Calculated properties

compound	space group	functional	result
GeCl2	Pnma	HSE06 hybrid DFT	calculated least direct gap 3.92 eV
LiAlSb	P-3m1	HSE06 hybrid DFT	calculated least direct gap 1.20 eV
Tl3TaO4	Imm2	r2SCAN+rVV10	volume 20.5 Å³/atom
Sc2UO6	P-31m	r2SCAN, of the electrons alone, at long wavelengths	refractive index 2.307; birefringence 0.004